First-principles data

With r2SCAN, we obtain for PtCoW2 (space group I4/mmm) a L* (CIELAB colour) of 81, an a* (CIELAB colour) of 4, a CIELAB b* (+ yellow, − blue) of 0.00 and a chroma (C*ab) of 4.

With r2SCAN, we obtain for ErNi4As2 (space group P42/mnm) a ħω_p of 2.90 eV, an RMS Fermi velocity of 2.63 ×10⁵ m/s, a ρ·λ of 17.2 ×10⁻¹⁶ Ω m², a lowest plasma frequency ωp of 2.45 eV, a largest principal value of ωp of 3.64 eV and a product of resistivity and electron mean free path along the most favourable axis of 11.5 ×10⁻¹⁶ Ω m².

With r2SCAN+rVV10, we obtain for SnAu3Ba2Sb4 (space group P-4m2) a mean atomic volume of 27.8 A^3/atom.

Calculations on ordered PtSe0.5S0.5 (space group P-4m2) with r2SCAN yield a shortest Pt–S bond length of 2.34 Å and a shortest Pt–Se bond length of 2.42 Å.

Calculations on hexagonal NiMnGe with r2SCAN yield a shortest Ni–Ge bond length of 2.35 Å and a shortest Mn–Ge bond length of 2.72 Å.

Calculations on MgSc2H2 (space group I4/mmm) with r2SCAN yield an avg. Bader vol. (Sc) of 13.9 Å3, an avg. Bader vol. (Mg) of 27.3 Å3 and an avg. Bader vol. (H) of 9.0 Å3.

Calculations on Zn2BiSbO6 (space group R3) with r2SCAN yield an electron density-of-states effective mass of 0.41 m0, an effective density of states at the conduction band edge at 300 K of 6.5e+18 cm^-3, an energy separation to the next conduction band of 2.57 eV, a hole effective mass of 1.6 m0, a valence band DOS mass of 3.5 m0 and a valence band effective density of states Nv at 300 K of 1.6e+20 cm^-3.

With r2SCAN+rVV10, we obtain for Ge3AsTe4 (space group Imm2) an avg. Bader vol. (Ge) of 20.2 Å3, an avg. Bader vol. (As) of 22.8 Å3 and an avg. Bader vol. (Te) of 31.3 Å3.

Calculations on Li2MnBr6 (space group P-31m) with HSE06 yield a calculated Eg^dir of 1.36 eV.

With r2SCAN+U+rVV10, we obtain for NiBrCl2 (space group P-1) a mean atomic volume of 24.2 A^3/atom.

With r2SCAN, we obtain for NaTl2Rh3F12 (space group R-3m) an E_f of -1.99 eV atom⁻¹.

With r2SCAN, we obtain for ZnPt9Mn2 (space group P4/mmm) an E_f of -0.47 eV atom⁻¹.

Calculations on schafarzikite-type MgSb2O4 with r2SCAN yield an electron effective mass m* of 1.00 m0.

With r2SCAN, we obtain for AlCo2Mg2 (space group Immm) an elastic stiffness constant C44 of 15.7 GPa, an elastic stiffness constant C55 of 36.5 GPa and an elastic stiffness constant C66 of 45.2 GPa.

Calculations on CaZrAs (space group P4/nmm) with r2SCAN yield a Ca 3d contribution to N(EF) in states per eV per Ca atom of 0.083, a Zr 4d contribution to N(EF) in states per eV per Zr atom of 0.55, an As 4s contribution to N(EF) in states per eV per As atom of 0.002 and an As 4p contribution to N(EF) in states per eV per As atom of 0.022.

With r2SCAN, we obtain for Ni2IrZn (space group Cmmm) a ħω_p of 4.69 eV, an RMS Fermi velocity of 3.56 ×10⁵ m/s, a ρ·λ of 8.92 ×10⁻¹⁶ Ω m², a lowest plasma frequency ωp of 3.94 eV, a largest principal value of ωp of 5.35 eV and a product of resistivity and electron mean free path along the most favourable axis of 7.92 ×10⁻¹⁶ Ω m².

With r2SCAN, we obtain for Ga2AuNiSr (space group P4/nmm) a real part of the relative permittivity at 633 nm of -12 and a dielectric loss factor ε″ at 633 nm wavelength of 15.

With r2SCAN, we obtain for LiYbNb2O6F (space group I-4m2) a net spin moment of 0.03 Bohr magnetons per atom.

With r2SCAN+U, we obtain for PuSrRb2Br6 (space group P2_1/c) a size of the Sr NMR quadrupolar coupling CQ of 4.45 MHz and a highest NQR transition frequency for Sr of 0.693 MHz.

Calculations on Zn10Ni2Ca (space group Fmmm) with r2SCAN yield a volume-normalized absorption cross section of a small nanosphere in water (400–700 nm) of 14 μm²/μm³ and a volume-normalized absorption cross section of a small nanosphere in water (700–1350 nm) of 3.6 μm²/μm³.

With r2SCAN, we obtain for AuAgBa4O (space group Cmcm) a R at λ = 450 nm of 23 %, a R at λ = 550 nm of 38 %, a R at λ = 633 nm of 53 % and a R at λ = 650 nm of 53 %.

Calculations on Zr3Rh3Zn2 (space group P63/mcm) with r2SCAN yield an interband ε2 at 0.5 eV of 130, an interband ε2 at 0.75 eV of 77, an interband ε2 at 1 eV of 43, an interband ε2 at 1.25 eV of 31, an interband ε2 at 1.5 eV of 25 and an interband ε2 at 2 eV of 21.

With r2SCAN, we obtain for Zn5Mg4Sc (space group P4/mmm) an interband ε2 at 3 eV of 12 and an interband ε2 at 5 eV of 2.5.

With r2SCAN+rVV10, we obtain for Pa2NaRbS5 (space group I4/mcm) a ħω_p of 0.23 eV, an RMS Fermi velocity of 0.65 ×10⁵ m/s, a ρ·λ of 662 ×10⁻¹⁶ Ω m², a lowest plasma frequency ωp of 0.10 eV, a largest principal value of ωp of 0.27 eV and a product of resistivity and electron mean free path along the most favourable axis of 490 ×10⁻¹⁶ Ω m².

With r2SCAN, we obtain for InPt4Pd4 (space group I4/mmm) a R at λ = 450 nm of 64 %, a R at λ = 550 nm of 68 %, a R at λ = 633 nm of 71 % and a R at λ = 650 nm of 72 %.

With r2SCAN+rVV10, we obtain for PaTlKBr6 (space group P-31c) an in-plane electron effective mass m*ab of 16 m0 and an effective mass of electrons along the crystallographic c axis of 24 m0.

With r2SCAN, we obtain for Al9Ni3Sc (space group R32) a ħω_p of 3.30 eV, an RMS Fermi velocity of 6.30 ×10⁵ m/s, a ρ·λ of 29.4 ×10⁻¹⁶ Ω m², a lowest plasma frequency ωp of 2.92 eV, a largest principal value of ωp of 3.48 eV and a product of resistivity and electron mean free path along the most favourable axis of 26.5 ×10⁻¹⁶ Ω m².

Calculations on Au2Pd6Sc (space group P4_2/mnm) with r2SCAN yield a R at λ = 450 nm of 51 %, a R at λ = 550 nm of 53 %, a R at λ = 633 nm of 56 % and a R at λ = 650 nm of 56 %.

With r2SCAN, we obtain for Pd5MnMg2 (space group Pbam) an avg. Bader vol. (Mg) of 5.4 Å3, an avg. Bader vol. (Mn) of 11.5 Å3 and an avg. Bader vol. (Pd) of 19.9 Å3.

With r2SCAN, we obtain for In2CuPd4Y (space group R-3m) an E_f of -0.61 eV atom⁻¹.

With r2SCAN+rVV10 shifted to the HSE06 gap, we obtain for SnCaBaSb2 (space group Cmc2_1) a refractive index along the a axis at 589 nm of 2.78, a refractive index n along [010] at λ = 589 nm of 4.28 and a c-axis refractive index at 589 nm of 4.61.

Calculations on LaNiAg (space group Cmcm) with r2SCAN yield a real part of the relative permittivity at 633 nm of -1.5 and a dielectric loss factor ε″ at 633 nm wavelength of 16.